Crystal & Case & Method & Remark & Integral adsorption energy per F atom relative to gaseous HF − ½ H$_{2}$, negative if exothermic [eV] \\
\hline
adsorbed atomic F layer on the Pd(111) face & θ_F = 5.0 atoms/nm² & rev-vdW-DF2 & this method missed its lab check on pure metals & 0.50 \\